monolayer MoTe2 stacked on monolayer PtSTe / r2SCAN+rVV10 with HSE06 band edges / electron barrier from PtSTe into MoTe2 0.0387 eV
CaI2 on PtSTe / r2SCAN+rVV10 with HSE06 band edges / electron barrier from PtSTe into CaI2 1.27 eV
phosphorene on MoTe2 / r2SCAN+rVV10 with HSE06 band edges / electron barrier from MoTe2 into phosphorene -0.0495 eV
monolayer PtSSe stacked on monolayer HfS2 / r2SCAN+rVV10 with HSE06 band edges / electron barrier from HfS2 into PtSSe 0.924 eV
monolayer YOI stacked on monolayer GeI2 / r2SCAN+rVV10 with HSE06 band edges / electron barrier from GeI2 into YOI 1.18 eV
monolayer MoS2 stacked on monolayer WSi2N4 / r2SCAN+rVV10 with HSE06 band edges / electron barrier from WSi2N4 into MoS2 -1.18 eV
MoSi2N4 on MoSTe / r2SCAN+rVV10 with HSE06 band edges / electron barrier from MoSTe into MoSi2N4 -0.382 eV
BiClTe on PtS2 / r2SCAN+rVV10 with HSE06 band edges / electron barrier from PtS2 into BiClTe -0.219 eV